Calculated properties

Task: estimate the PBE result for Al8NiCo3Fe4 in Pm-3m, cubic.
Answer: Voigt–Reuss–Hill shear modulus 121.4 GPa, Young's modulus E in the Hill approximation 296.6 GPa, mixing energy relative to FeNiAl2 and FeCoAl2 in the Fm-3m structure -9.791 meV atom⁻¹, Poisson's ratio (Hill) 0.222, polycrystalline P-wave velocity 7.541 km s⁻¹ and shear sound speed (polycrystalline) 4.507 km s⁻¹

Task: estimate the LDA result for ScGaF6 in R-3.
Answer: Voigt–Reuss–Hill shear modulus 34.73 GPa, Young's modulus E in the Hill approximation 72.62 GPa, largest normal-mode wavenumber at the simulation cell's Brillouin-zone center 641.4 1/cm, Poisson's ratio (Hill) 0.045, polycrystalline P-wave velocity 4.311 km s⁻¹ and shear sound speed (polycrystalline) 2.975 km s⁻¹

Measurements on CdS (P63mc) find a Young's modulus of 45 GPa. Measurements on CdS (hexagonal, P63mc) find a shear modulus of 15 GPa (293 K, polycrystal average from single-crystal data) and a Poisson's ratio of 0.38 (293 K, polycrystal average from single-crystal data).
Q: What does PBEsol give for zinc-blende CdS in F-43m?
A: The Voigt–Reuss–Hill shear modulus is 17.39 GPa, the Young's modulus E in the Hill approximation is 47.71 GPa, the second-order elastic constant C11 is 74.48 GPa, the second-order elastic constant C12 is 55.67 GPa, the second-order elastic constant C44 is 26.23 GPa and the Poisson's ratio (Hill) is 0.372.

Q: What does SevenNet-l3i5 (machine-learned potential) give for Sn2Ge7Si3 in P3m1, trigonal?
A: The Voigt–Reuss–Hill shear modulus is 26.18 GPa, the Young's modulus E in the Hill approximation is 68.16 GPa, the second-order elastic constant C11 is 92.49 GPa, the second-order elastic constant C12 is 40.90 GPa, the second-order elastic constant C13 is 36.37 GPa and the second-order elastic constant C33 is 103.5 GPa.

Task: estimate the PBE+D3(BJ) result for ScSbSe2Te in R3m.
Answer: Voigt–Reuss–Hill shear modulus 26.47 GPa, Young's modulus E in the Hill approximation 65.30 GPa, second-order elastic constant C11 85.80 GPa, second-order elastic constant C12 24.16 GPa and second-order elastic constant C13 22.93 GPa

Task: estimate the PET-MAD-S 1.6 (machine-learned potential) result for ZrTiSi2 in Pmn21.
Answer: Voigt–Reuss–Hill shear modulus 90.69 GPa and Young's modulus E in the Hill approximation 221.3 GPa

Q: What does SevenNet-0 (machine-learned potential) give for Au2AgCuLi4O4 in Fmm2, orthorhombic?
A: The Voigt–Reuss–Hill shear modulus is 23.07 GPa, the Young's modulus E in the Hill approximation is 61.48 GPa, the largest normal-mode wavenumber at the simulation cell's Brillouin-zone center is 578.7 1/cm, the mixing energy relative to Li2AgAuO2 and Li2CuAuO2 in the Fmmm structure is 11.56 meV atom⁻¹, the Poisson's ratio (Hill) is 0.332 and the polycrystalline P-wave velocity is 3.644 km s⁻¹.

Task: estimate the PET-MAD-S 1.6 (machine-learned potential) result for Zn2Cd2S3Te in P3m1, trigonal.
Answer: Voigt–Reuss–Hill shear modulus 19.85 GPa, Young's modulus E in the Hill approximation 53.35 GPa, second-order elastic constant C11 80.43 GPa, second-order elastic constant C12 42.96 GPa, second-order elastic constant C13 39.16 GPa and second-order elastic constant C33 113.1 GPa

Q: What does PET-MAD-S 1.6 (machine-learned potential) give for La2PdPt3Ga3Al3 in P3m1?
A: The Voigt–Reuss–Hill shear modulus is 52.58 GPa, the Young's modulus E in the Hill approximation is 135.1 GPa, the largest normal-mode wavenumber at the simulation cell's Brillouin-zone center is 402.6 1/cm and the mixing energy relative to La2Pd4Ga3Al3 and La2Pt4Ga3Al3 in the P6/mmm structure is -5.392 meV atom⁻¹.

Q: What does MACE-MPA-0 (machine-learned potential) give for La2ScInO6 in P21/c?
A: The Voigt–Reuss–Hill shear modulus is 67.17 GPa and the Young's modulus E in the Hill approximation is 175.3 GPa.

Q: What does PET-OMAD-S (machine-learned potential) give for AlGaN2 in Cm?
A: The Voigt–Reuss–Hill shear modulus is 106.8 GPa, the Young's modulus E in the Hill approximation is 269.7 GPa, the Poisson's ratio (Hill) is 0.263, the Vickers hardness H_V from an empirical formula is 16.13 GPa, the polycrystalline P-wave velocity is 8.367 km s⁻¹ and the shear sound speed (polycrystalline) is 4.747 km s⁻¹.

Q: What does PBEsol give for In3PAsSb in P3m1, trigonal (remark: doubtful)?
A: The Voigt–Reuss–Hill shear modulus is 24.66 GPa, the Young's modulus E in the Hill approximation is 64.01 GPa, the second-order elastic constant C11 is 89.96 GPa, the second-order elastic constant C12 is 36.24 GPa and the second-order elastic constant C13 is 30.66 GPa.

Q: What does PET-OMAD-S (machine-learned potential) give for Ti3LaSi4 in Pm, monoclinic?
A: The Voigt–Reuss–Hill shear modulus is 53.65 GPa, the Young's modulus E in the Hill approximation is 136.4 GPa and the Poisson's ratio (Hill) is 0.272.

In experiments on ScAlO3 (perovskite, Pnma), the shear modulus is 140 GPa (isotropic aggregate).
Q: What does SevenNet-l3i5 (machine-learned potential) give for ScAlO3 in R32, rhombohedral?
A: The Voigt–Reuss–Hill shear modulus is 95.68 GPa, the Young's modulus E in the Hill approximation is 246.8 GPa, the second-order elastic constant C11 is 351.8 GPa, the second-order elastic constant C12 is 154.0 GPa, the second-order elastic constant C13 is 117.2 GPa and the second-order elastic constant C33 is 295.7 GPa.

Task: estimate the PET-OMat-S (machine-learned potential) result for Cu2Ru2ZrY in P3m1, trigonal.
Answer: Voigt–Reuss–Hill shear modulus 27.36 GPa, Young's modulus E in the Hill approximation 76.64 GPa, second-order elastic constant C11 176.9 GPa, second-order elastic constant C12 126.0 GPa, second-order elastic constant C13 94.87 GPa and second-order elastic constant C33 175.8 GPa

Q: What does PET-OMAD-S (machine-learned potential) give for Nb6BC3 in Amm2?
A: The Voigt–Reuss–Hill shear modulus is 141.0 GPa, the Young's modulus E in the Hill approximation is 356.8 GPa, the largest normal-mode wavenumber at the simulation cell's Brillouin-zone center is 579.8 1/cm, the mixing energy relative to Nb3B2 and Nb3C2 in the P4/mbm structure is 8.389 meV atom⁻¹, the Poisson's ratio (Hill) is 0.265 and the polycrystalline P-wave velocity is 7.228 km s⁻¹.